At the PET-OMAD-S (machine-learned potential) level, gamma-Si3N4 (space group Fd-3m, No. 227) (+1.6% strain applied along the [001] axis) shows a strain-induced change in total energy of 2.777 meV/atom and an applied uniaxial stress (σ > 0 for tension) of 6.647 GPa.